DFT results

Task: estimate the DFT-r2SCAN result for a (1 1 0) slab of ScHf₄Zn₅ in P4/mmm, tetragonal (4.6 Å slab).
Answer: γ_surf 1.83 J/m2

Q: What does DFT-r2SCAN give for a Ge_P center in ordered GaP₀.₅Sb₀.₅ in I4̄2d, tetragonal (1 of 10 replaced)?
A: The ΔE_sub is 1.34 eV.

Task: estimate the DFT-r2SCAN result for a (112̄0) slab of Cd₂HgSSe₂ in P3m1, trigonal (10.6 Å slab).
Answer: γ_surf 0.32 J/m2

Task: estimate the DFT-r2SCAN result for a Te_Se center in wurtzite MgSe (1 of 18 replaced).
Answer: ΔE_sub 0.98 eV

Q: What does DFT-PBEsol give for InAl₅P₂As₄ in P1, triclinic?
A: The calculated maximum bandgap in the neighbourhood of the Fermi energy is 1.520 eV and the calculated energy gap between occupied and unoccupied states is 1.520 eV.

Task: estimate the DFT-PBEsol result for a (1 0 0) slab of Zn₂ZrGe₂ in Cmcm, orthorhombic (7.6 Å slab).
Answer: DOS within ~0.2 eV of EF 0.466 states/eV per atom

Task: estimate the PBEsol+DMFT result for a Mn_Fe center in FeNi₅P in P4/mmm, tetragonal (1 of 4 replaced).
Answer: largest paramagnetic-state d-shell local moment at long times 3.761 μ_B and largest instantaneous d-electron local moment 3.881 μ_B

Q: What does r2SCAN+rVV10 give for a two-dimensional crystal of WReS₄ in Pmmn, orthorhombic (3-layer)?
A: The WF is 4.42 eV.

Q: What does DFT-HSE06 give for a (101̄1) slab of Sc₄HfAl₂ in R3̄m, rhombohedral (8.2 Å slab) (remark: doubtful: it includes the strain energy of another functional's geometry)?
A: The γ_surf is 1.53 J/m2.

Q: What does DFT-HSE06 give for a (1 1 0) slab of Sr₂ZnPAs in Cmc2₁, orthorhombic (4.1 Å slab)?
A: The calculated band gap is 1.61 eV.

Q: What does r2SCAN+rVV10 give for a Pb_Sb center in Sc₄CuC₂Sb in P6̄m2, hexagonal (1 of 4 replaced) (remark: doubtful: the cells may differ in a second way, such as a distortion that only some of them made, so their differences needn't come from the stated change)?
A: The DOS within ~0.4 eV of EF is 0.465 states/eV per atom.

Q: What does DFT-r2SCAN give for a Ba_K center (site 2 of 2) in K₂PbHgCl₆ in R3, rhombohedral (1 of 6 replaced)?
A: The a-axis length is 7.726 Å, the cell length c is 17.84 Å, the average nearest-neighbor distance at the 6-coordinate dopant site is 3.191 Å and the atomic volume change ΔΩ/Ω0 is -0.075 %.

Q: What does OFR2 give for a Zr_W center in tetragonal BaWO₄ (1 of 8 replaced)?
A: The total spin moment per cell is 2.003 μ_B and the maximum local spin moment is 0.362 μ_B.

Task: estimate the DFT-r2SCAN result for a Li_Mg center in Ca₄MgAu in F4̄3m, cubic (1 of 4 replaced).
Answer: a-axis length 14.65 Å, average nearest-neighbor distance at the 12-coordinate dopant site 3.567 Å and atomic volume change ΔΩ/Ω0 0.246 %

Q: What does DFT-r2SCAN give for NaCl-type InSe?
A: The incompressibility is 58 GPa.
Measurements on it find a bulk modulus of 51.2 GPa (rock-salt, high-pressure phase, extrapolated to zero pressure, powder XRD).

Task: estimate the MACE-MPA-0 (machine-learned potential) result for a neutral V_Te center (4-fold site) in Cu₂ZrSTe₂ in P1̄, triclinic (24-atom host supercell, chemical potentials taken from the elemental phases).
Answer: formation enthalpy 2.37 eV